V5MoC4 in P4/m by HSE06 hybrid DFT (remark: without LO-TO splitting) -> highest-frequency Γ mode without LO–TO splitting 645 cm^-1
Al12Co3NiTa8 in #166, P = 7.5 GPa by r2SCAN meta-GGA -> unit-cell parameter a 10.00 Å, c lattice constant 11.65 Å, crystal density 9.906 g cm⁻³, avg. NN distance rNN 2.557 Å, shortest Al nearest-neighbour distance 2.411 Å, longest Al–neighbour distance in the first coordination sphere 2.889 Å
HfO4Sn2 in #135 by MACE-MPA-0 (machine-learned potential) -> c44 20.54 GPa, Poisson's ratio from the Hill-averaged bulk and shear moduli 0.360
SnGa4S7 in Pc, +1% biaxial strain in the (001) plane by r2SCAN meta-GGA -> longest Ga–neighbour distance in the first coordination sphere 2.351 Å, out-of-plane strain normal to (001) -0.378 %
Cl2F2KV in #123 by MACE-MPA-0 (machine-learned potential) -> Voigt–Reuss–Hill shear modulus 22.40 GPa, polycrystalline Young's modulus (Hill) 57.88 GPa, c11 131.5 GPa, c12 15.50 GPa, c13 14.48 GPa, c33 77.97 GPa
MoCo3 in P-6m2 by GGA-PBEsol -> near-Fermi-level density of states (DOS, window half-width ≈ 0.2 eV) 1.111 states/eV per atom, average Fermi velocity 2.934 10⁵ m/s, spin polarisation near the Fermi level -23.76 %, largest local magnetic moment (spin contribution) 1.649 Bohr magnetons
La2PdPtGe2N2 in P-4m2, +0.8% uniaxial strain along [110] by r2SCAN meta-GGA -> calculated electronic band gap 0.0 eV
Ba5O14V5 in #164, biaxially strained by +1.5% in the (0001) plane by GGA-PBEsol (remark: doubtful) -> strain energy 3.758 meV/atom, average in-plane stress (tensile positive) 2.954 GPa